Crystal & Space group & Method & Result \\
\hline
La-Mg-Ag compound La$_{2}$Mg$_{12}$Ag$_{7}$ & P$\bar{6}$ & r2SCAN & mean Bader effective charge Q$_{B}$ of La 1.44 e; mean Bader effective charge Q$_{B}$ of Mg 1.37 e; mean Bader effective charge Q$_{B}$ of Ag -2.76 e \\
Y2NS & P63/mmc & r2SCAN & mean Bader effective charge Q$_{B}$ of Y 1.79 e; mean Bader effective charge Q$_{B}$ of N -2.07 e; mean Bader effective charge Q$_{B}$ of S -1.52 e \\
Sr-Mg-Ag-Zn compound SrMgAg$_{4}$Zn$_{2}$ & R$\bar{3}$m & r2SCAN & mean Bader effective charge Q$_{B}$ of Sr 1.39 e; mean Bader effective charge Q$_{B}$ of Mg 1.57 e; mean Bader effective charge Q$_{B}$ of Ag -0.76 e; mean Bader effective charge Q$_{B}$ of Zn 0.03 e \\
Sr$_{2}$YAg$_{5}$S$_{6}$ (strontium yttrium silver sulfide) & C2/m & r2SCAN & mean Bader effective charge Q$_{B}$ of Ag 0.34 e; mean Bader effective charge Q$_{B}$ of Sr 1.55 e; mean Bader effective charge Q$_{B}$ of Y 2.03 e; mean Bader effective charge Q$_{B}$ of S -1.14 e \\
C$_{17}$H$_{13}$ClO$_{2}$ & P2$_{1}$ & r2SCAN+rVV10 & mean Bader effective charge Q$_{B}$ of C 0.09 e; mean Bader effective charge Q$_{B}$ of H 0.07 e; mean Bader effective charge Q$_{B}$ of O -1.08 e; mean Bader effective charge Q$_{B}$ of Cl -0.27 e \\
ZrMoP (zirconium molybdenum phosphide) & P$\bar{6}$2m & r2SCAN & mean Bader effective charge Q$_{B}$ of Zr 1.53 e; mean Bader effective charge Q$_{B}$ of Mo -0.02 e; mean Bader effective charge Q$_{B}$ of P -1.52 e \\
Y-Ru-Ag compound Y$_{3}$Ru$_{2}$Ag & P4/mmm & r2SCAN & mean Bader effective charge Q$_{B}$ of Y 1.52 e; mean Bader effective charge Q$_{B}$ of Ru -1.73 e; mean Bader effective charge Q$_{B}$ of Ag -1.10 e \\
Ni-Cu-Sn compound NiCu$_{4}$Sn & Pmmn & r2SCAN & mean Bader effective charge Q$_{B}$ of Ni -0.15 e; mean Bader effective charge Q$_{B}$ of Cu -0.05 e; mean Bader effective charge Q$_{B}$ of Sn 0.33 e \\
Nb-V-Ir compound NbVIr$_{2}$ & P4/mmm & r2SCAN & mean Bader effective charge Q$_{B}$ of Nb 1.18 e; mean Bader effective charge Q$_{B}$ of V 1.26 e; mean Bader effective charge Q$_{B}$ of Ir -1.22 e \\
trinickel phosphide & P4$_{2}$/n & r2SCAN & mean Bader effective charge Q$_{B}$ of Ni 0.14 e; mean Bader effective charge Q$_{B}$ of P -0.41 e \\
Au-Sn compound Au$_{5}$Sn & Cmmm & r2SCAN & mean Bader effective charge Q$_{B}$ of Au -0.17 e; mean Bader effective charge Q$_{B}$ of Sn 0.85 e \\
Zn$_{2}$GeS$_{4}$ & I$\bar{4}$2m & r2SCAN & mean Bader effective charge Q$_{B}$ of Zn 0.97 e; mean Bader effective charge Q$_{B}$ of Ge 1.44 e; mean Bader effective charge Q$_{B}$ of S -0.84 e \\
C$_{10}$H$_{13}$NO & P2$_{1}$ & r2SCAN+rVV10 & mean Bader effective charge Q$_{B}$ of C 0.16 e; mean Bader effective charge Q$_{B}$ of H 0.07 e; mean Bader effective charge Q$_{B}$ of O -1.26 e; mean Bader effective charge Q$_{B}$ of N -1.31 e \\
HoNiC$_{2}$ (holmium nickel carbide) & Amm2 & r2SCAN & mean Bader effective charge Q$_{B}$ of Ho 1.80 e; mean Bader effective charge Q$_{B}$ of Ni 0.11 e; mean Bader effective charge Q$_{B}$ of C -0.96 e \\
RbYbInSe3 & Cmcm & r2SCAN+rVV10 & mean Bader effective charge Q$_{B}$ of Rb 0.82 e; mean Bader effective charge Q$_{B}$ of Yb 1.55 e; mean Bader effective charge Q$_{B}$ of In 0.96 e; mean Bader effective charge Q$_{B}$ of Se -1.11 e \\
VCrRuGe (vanadium chromium ruthenium germanide) & F$\bar{4}$3m & r2SCAN & mean Bader effective charge Q$_{B}$ of V 0.93 e; mean Bader effective charge Q$_{B}$ of Cr 0.38 e; mean Bader effective charge Q$_{B}$ of Ru -1.00 e; mean Bader effective charge Q$_{B}$ of Ge -0.31 e \\